Task: estimate the DFT (r2SCAN) result for Bi₆O₈S (R-3, #148).
Answer: volume per atom 18.7 Å³ per atom

Q: What does hybrid DFT (HSE06) give for magnesium boronitride (P6₃cm, #185)?
A: The computed smallest direct gap is 2.55 eV, the mass density is 2.41 g/cm^3 and the energy relative to competing phases is 37 meV per atom.
In the lab, Mg3BN3 (hexagonal, Mg3BN3(I), low-pressure phase, P63/mmc) shows a density of 2.39 g/cm³.

Q: What does hybrid DFT (HSE06) give for TiNaRbO₃ (C2/c, #15) (remark: without LO-TO splitting)?
A: The highest optical phonon frequency at Γ is 827 cm^-1.

Task: estimate the DFT (r2SCAN) result for the Ru₄Ti₃Si (11-23) surface (R-3m, #166).
Answer: surface energy σ 3.00 J/m²

Q: What does r²SCAN+DMFT at 600 K with a fixed double counting, paramagnetic, from the conductivity under 0.5 eV give for SnCo₆Sc₁₂ (Im-3, #204)?
A: The plasma energy from the DMFT conductivity integrated up to 0.5 eV is 3.14 eV.

Task: estimate the DFT (r2SCAN) result for RuCoSrO₅ (C2/c, #15).
Answer: TDDFT absorption depth at 30.4 nm 15.4 nm, TDDFT absorption depth at 58.4 nm 9.2 nm, reflectivity at 30.4 nm (TDDFT) 1.39 % and reflectivity at 58.4 nm (TDDFT) 5.8 %

Q: What does hybrid DFT (HSE06) give for Be₃ZnSe₄ (P-43m, #215)?
A: The computed smallest direct gap is 3.56 eV and the computed band gap including spin-orbit coupling is 3.41 eV.

Q: What does r²SCAN+rVV10 give for CaB₂C₆ (Amm2, #38)?
A: The volume per atom is 11.4 Å³ per atom.

Q: What does r²SCAN+U give for Ni₉CuO₁₀ (P-1, #2)?
A: The elastic shear modulus is 91 GPa and the Young's modulus (Y) is 239 GPa.

Task: estimate the DFT (r2SCAN) result for the NiAs-type manganese monoantimonide (10-10) surface.
Answer: surface energy σ 0.77 J/m²

Q: What does hybrid DFT (HSE06) give for BiLuO₂ (R-3m, #166)?
A: The computed VBM–CBM gap is 0.00 eV.

Q: What does r²SCAN+U give for NiYLiF₆ (P4₂nm, #102)?
A: The computed VBM–CBM gap is 5.43 eV.